Simulation summary

DFT (r2SCAN) gives In$_2$GeSe (I$\bar{4}$2d) a density of 5.34 g/cc, a decomposition energy (negative if stable) of 0 meV atom⁻¹ and a cohesive energy of the solid of 3.14 eV per atom.
DFT (r2SCAN) predicts that ZrTi7N8 (Fm-3m) has a density of 5.68 g/cc, a decomposition energy (negative if stable) of 33 meV atom⁻¹, a cohesive energy of the solid of 6.71 eV per atom and a total DOS at the Fermi energy of 0.43 per eV per atom.
DFT (r2SCAN) predicts that Ti$_8$ON$_3$ (Cmmm) has a density of 4.98 g/cc, a decomposition energy (negative if stable) of 8 meV atom⁻¹, a cohesive energy of the solid of 6.14 eV per atom and a total DOS at the Fermi energy of 0.45 per eV per atom.
DFT (r2SCAN) gives L12 Cu$_3$Au (Pm$\bar{3}$m) a density of 12.36 g/cc, a decomposition energy (negative if stable) of -10 meV atom⁻¹, a cohesive energy of the solid of 3.82 eV per atom and a total DOS at the Fermi energy of 0.26 per eV per atom.
DFT (r2SCAN) predicts that Cr3B4 (Immm) has a density of 5.76 g/cc, a decomposition energy (negative if stable) of 10 meV atom⁻¹, a cohesive energy of the solid of 5.39 eV per atom and a total DOS at the Fermi energy of 0.43 per eV per atom. When it is measured, the density is 5.76 g/cm³ (orthorhombic).
DFT (r2SCAN) gives NdFeCoSi$_2$ (I$\bar{4}$m2) a density of 6.69 g/cc, a decomposition energy (negative if stable) of 18 meV atom⁻¹ and a total DOS at the Fermi energy of 0.49 per eV per atom.
DFT (r2SCAN) predicts that magnesium orthosilicate (Fd$\bar{3}$m) has a density of 3.57 g/cc, a decomposition energy (negative if stable) of 55 meV atom⁻¹ and a cohesive energy of the solid of 5.80 eV per atom. As measured, it has a density of 3548 kg/m³ (ringwoodite (γ spinel), 290 K, high-pressure phase, value at zero pressure).
r²SCAN+rVV10 gives In$_2$SbSe (P4/mmm) a density of 6.85 g/cc, a decomposition energy (negative if stable) of 65 meV atom⁻¹, a cohesive energy of the solid of 3.06 eV per atom and a total DOS at the Fermi energy of 0.29 per eV per atom.
r²SCAN+rVV10 predicts that spinel tricobalt tetrasulfide has a density of 4.86 g/cc, a decomposition energy (negative if stable) of -41 meV atom⁻¹ and a cohesive energy of the solid of 4.43 eV per atom. Experiment gives it a density of 4.8772 g/cm³ (linnaeite, spinel type, 298 K, X-ray diffraction).
r²SCAN+rVV10 predicts that rhombohedral C60 polymer (carbon) has a density of 2.02 g/cc, a decomposition energy (negative if stable) of 436 meV atom⁻¹ and a cohesive energy of the solid of 7.27 eV per atom. Measurements on C (diamond, Fd-3m) find a cohesive energy of 171 kcal/mol (heat of sublimation). Measurements on C (pyrolytic carbon) find a density of 2.21 g/cm³.
DFT-PBEsol predicts that Sr$_{11}$Ga$_4$Sn$_3$ (Fm$\bar{3}$m) has a density of 4.32 g/cc, a decomposition energy (negative if stable) of 2 meV atom⁻¹ and a total DOS at the Fermi energy of 0.45 per eV per atom.
DFT (r2SCAN) predicts that CaIr$_2$Ga$_2$ (P4/nmm) has a density of 10.31 g/cc, a decomposition energy (negative if stable) of -31 meV atom⁻¹, a cohesive energy of the solid of 5.06 eV per atom and a total DOS at the Fermi energy of 0.32 per eV per atom.
DFT (r2SCAN) gives Er$_3$Rh$_3$Ga$_8$ (Immm) a density of 9.26 g/cc, a decomposition energy (negative if stable) of 39 meV atom⁻¹ and a total DOS at the Fermi energy of 0.51 per eV per atom.
r²SCAN+U gives Li$_5$Cr$_2$V$_3$O$_{10}$ (P$\bar{1}$) a density of 4.24 g/cc and a decomposition energy (negative if stable) of 33 meV atom⁻¹.
DFT (r2SCAN) predicts that Cd$_3$MnTe$_4$ (I$\bar{4}$2m) has a density of 5.46 g/cc, a decomposition energy (negative if stable) of 8 meV atom⁻¹ and a cohesive energy of the solid of 2.51 eV per atom.
DFT (r2SCAN) predicts that TiMo (Cmmm) has a density of 7.55 g/cc, a decomposition energy (negative if stable) of 55 meV atom⁻¹, a cohesive energy of the solid of 5.22 eV per atom and a total DOS at the Fermi energy of 1.09 per eV per atom.
DFT (r2SCAN) gives CaPd$_2$As (Pnma) a density of 7.35 g/cc, a decomposition energy (negative if stable) of -6 meV atom⁻¹, a cohesive energy of the solid of 4.15 eV per atom and a total DOS at the Fermi energy of 0.40 per eV per atom.
DFT (r2SCAN) predicts that BaAgSeF (P4/nmm) has a density of 6.33 g/cc, a decomposition energy (negative if stable) of -55 meV atom⁻¹ and a cohesive energy of the solid of 4.36 eV per atom.
DFT (r2SCAN) gives (CH$_8$N$_5$)(C$_4$N$_5$) (P2$_1$) a density of 1.43 g/cc, a decomposition energy (negative if stable) of 287 meV atom⁻¹ and a cohesive energy of the solid of 4.44 eV per atom.
DFT (r2SCAN) gives ferrotapiolite (iron(II) tantalate) a density of 8.21 g/cc, a decomposition energy (negative if stable) of -14 meV atom⁻¹ and a cohesive energy of the solid of 6.92 eV per atom. Experiment gives it a density of 7.9 g/cm³ (tapiolite).
DFT (r2SCAN) predicts that ScInTe$_3$ (R3m) has a density of 5.29 g/cc, a decomposition energy (negative if stable) of 11 meV atom⁻¹ and a cohesive energy of the solid of 3.59 eV per atom.
DFT (r2SCAN) predicts that La$_3$Al$_5$O$_{12}$ garnet has a density of 5.18 g/cc, a decomposition energy (negative if stable) of 70 meV atom⁻¹ and a cohesive energy of the solid of 6.66 eV per atom.
r²SCAN+rVV10 gives Li$_{12}$Mg$_6$Al (R$\bar{3}$) a density of 1.08 g/cc, a decomposition energy (negative if stable) of 39 meV atom⁻¹, a cohesive energy of the solid of 1.81 eV per atom and a total DOS at the Fermi energy of 0.35 per eV per atom.
r²SCAN+rVV10 gives ordered GeSe$_{0.5}$S$_{0.5}$ (P2$_1$/m) a density of 4.76 g/cc, a decomposition energy (negative if stable) of 30 meV atom⁻¹ and a cohesive energy of the solid of 3.72 eV per atom.
DFT (r2SCAN) predicts that Hf2ZrN2 (R-3m) has a density of 11.24 g/cc, a decomposition energy (negative if stable) of -3 meV atom⁻¹, a cohesive energy of the solid of 7.21 eV per atom and a total DOS at the Fermi energy of 0.27 per eV per atom.
DFT-PBEsol predicts that Sr$_3$Ni$_4$In$_4$ (I$\bar{4}$3m) has a density of 6.57 g/cc, a decomposition energy (negative if stable) of 3 meV atom⁻¹ and a total DOS at the Fermi energy of 0.64 per eV per atom.
DFT (r2SCAN) predicts that Mn2PdS4 (Fd-3m) has a density of 4.60 g/cc, a decomposition energy (negative if stable) of 48 meV atom⁻¹, a cohesive energy of the solid of 3.94 eV per atom and a total DOS at the Fermi energy of 0.32 per eV per atom.
DFT (r2SCAN) gives Th$_5$C (R$\bar{3}$m) a density of 11.54 g/cc, a decomposition energy (negative if stable) of 25 meV atom⁻¹, a cohesive energy of the solid of 6.35 eV per atom and a total DOS at the Fermi energy of 1.10 per eV per atom.
DFT (r2SCAN) gives Sr$_2$Ir$_3$Ga$_9$ (C2/c) a density of 9.32 g/cc, a decomposition energy (negative if stable) of -28 meV atom⁻¹, a cohesive energy of the solid of 4.19 eV per atom and a total DOS at the Fermi energy of 0.34 per eV per atom.
r²SCAN+rVV10 predicts that Sc$_3$Co$_2$In$_4$ (P$\bar{6}$) has a density of 6.96 g/cc, a decomposition energy (negative if stable) of 10 meV atom⁻¹, a cohesive energy of the solid of 4.10 eV per atom and a total DOS at the Fermi energy of 0.42 per eV per atom.
DFT (r2SCAN) predicts that MgBeTe2 (Pna21) has a density of 4.31 g/cc, a decomposition energy (negative if stable) of 37 meV atom⁻¹ and a cohesive energy of the solid of 3.24 eV per atom.
DFT (r2SCAN) gives ZrGe$_2$O$_6$ (P$\bar{3}$1m) a density of 5.87 g/cc, a decomposition energy (negative if stable) of 35 meV atom⁻¹ and a cohesive energy of the solid of 5.83 eV per atom.